Computed values

Compound & Space group & System & Method & Remark & Principal ¹⁷⁷Hf hyperfine value (smallest in size) [MHz] & Principal ¹⁷⁷Hf hyperfine value (middle in size) [MHz] & Principal ¹⁷⁷Hf hyperfine value (largest in size) [MHz] \\
\hline
orthorhombic hafnium oxide HfO₂ & Pca2₁, #29 & defect pair of hydrogen in an interstitial position and an aluminum atom occupying a hafnium lattice site, charge +1, spin 1/2, about C1 symmetry, nucleus: Hf with 7 O at 2.04 to 2.23 Å, 2.04 Å from the atom with the most spin & HSE06 & a lower, rearranged state exists; the electron may be partly the host's own; the isotropic part lacks core polarization & -24.7 & -26.2 & -27.0 \\